Task: estimate the revTPSS result for Zn₃P₂ in Pn3̄m.
Answer: electronic DOS in a window of about ±0.2 eV centered on the Fermi energy 0.102 states/eV per atom

Task: estimate the DFT-LDA result for TiCoNiSi₆ in P3m1.
Answer: electronic DOS in a window of about ±0.2 eV centered on the Fermi energy 0.272 states/eV per atom

Task: estimate the GGA-PBEsol result for MgCd₂ in C2/m ((001) in-plane biaxial strain of -1%).
Answer: electronic DOS in a window of about ±0.2 eV centered on the Fermi energy 0.274 states/eV per atom, E(ε) − E(0) 1.701 meV per atom and mean biaxial stress (tension positive) -0.981 GPa

Q: What does rev-vdW-DF2 give for Sb₂RuCoO₆ in P4mm (under 4 GPa pressure)?
A: The electronic DOS in a window of about ±0.2 eV centered on the Fermi energy is 0.462 states/eV per atom.

Q: What does GGA-PBE give for ordered Sn₀.₅Si₁.₅GeC in Amm2?
A: The electronic DOS in a window of about ±0.2 eV centered on the Fermi energy is 0.220 states/eV per atom.

Task: estimate the GGA-PBE result for ordered Ta₀.₅Nb₀.₅WC₂ in P2/m ((100) in-plane biaxial strain of +1%).
Answer: electronic DOS in a window of about ±0.2 eV centered on the Fermi energy 0.425 states/eV per atom, E(ε) − E(0) 3.714 meV per atom and mean biaxial stress (tension positive) 5.555 GPa

Task: estimate the GGA-PBE result for CoAuCu₂Sn₄ in P3m1 (uniaxial strain ε = -2% along [112̄0]).
Answer: electronic DOS in a window of about ±0.2 eV centered on the Fermi energy 0.422 states/eV per atom, E(ε) − E(0) 1.954 meV per atom and tension-positive uniaxial stress -1.560 GPa

Q: What does GGA-PBEsol give for NbSiAs in P4/nmm?
A: The electronic DOS in a window of about ±0.2 eV centered on the Fermi energy is 0.197 states/eV per atom.

Q: What does DFT-LDA give for RhCo₂ in P3̄m1?
A: The electronic DOS in a window of about ±0.2 eV centered on the Fermi energy is 1.482 states/eV per atom, the Fermi-surface average of v_F is 2.908 10⁵ m/s, the spin polarization near E_F is -9.89 % and the largest atomic spin magnetic moment is 1.607 Bohr magnetons.

Q: What does GGA-PBE give for YRe₂SiC in Cmcm (uniaxial strain ε = +1.5% along [100])?
A: The electronic DOS in a window of about ±0.2 eV centered on the Fermi energy is 0.424 states/eV per atom.

Task: estimate the WC result for LuNi₂Si₂ in I4/mmm (at the lattice parameters of LuPt₂Si₂).
Answer: electronic DOS in a window of about ±0.2 eV centered on the Fermi energy 0.638 states/eV per atom

Q: What does GGA-PBE give for Pb₃SiS in P3m1 (under 2 GPa pressure)?
A: The electronic DOS in a window of about ±0.2 eV centered on the Fermi energy is 0.510 states/eV per atom.

Task: estimate the WC result for moncheite (PtTe₂).
Answer: electronic DOS in a window of about ±0.2 eV centered on the Fermi energy 0.419 states/eV per atom and Fermi-surface average of v_F 5.814 10⁵ m/s

Q: What does DFT-LDA give for TaVWN₃ in Amm2 (uniaxial strain ∥ [001]: +2.4%, transverse dimensions constant)?
A: The electronic DOS in a window of about ±0.2 eV centered on the Fermi energy is 0.432 states/eV per atom.

Q: What does DFT-LDA give for GePbCSn in P-4m2 (-0.8% biaxial strain in the (001) plane) (remark: doubtful)?
A: The electronic DOS in a window of about ±0.2 eV centered on the Fermi energy is 0.205 states/eV per atom.

Q: What does GGA-PBE give for Li₃Au in Fm3̄m?
A: The electronic DOS in a window of about ±0.2 eV centered on the Fermi energy is 0.333 states/eV per atom and the Fermi-surface average of v_F is 7.267 10⁵ m/s.